Calculated properties

Formula & Space group & System & Theory & Result \\
\hline
Fr$_{2}$Fe$_{2}$Cl$_{7}$ & Cm & - & r²SCAN+U+rVV10 & magnetic moment per atom 0.0 μB/atom \\
film of rhombohedral BaTiO$_{3}$(11-20) on monoclinic La$_{2}$Si$_{2}$O$_{7}$(011) & - & - & r²SCAN+rVV10 with HSE06 band edges & VBO (BaTiO$_{3}$ − La$_{2}$Si$_{2}$O$_{7}$) -0.24 eV; CBO (BaTiO$_{3}$ − La$_{2}$Si$_{2}$O$_{7}$) -3.53 eV \\
Magnéli phase tetratitanium heptoxide & - & - & HSEsol & magnetic moment per atom 0.1 μB/atom \\
La$_{4}$RhIr$_{2}$ & C2/m & 193Ir nuclear gamma resonance (NGR) spectrum & r2SCAN meta-GGA & iridium quadrupole splitting Δ -3.64 mm/s; V$_{zz}$(Ir) -23.6 ×10²¹ V/m²; EFG asymmetry parameter η at the Ir site 0.07 \\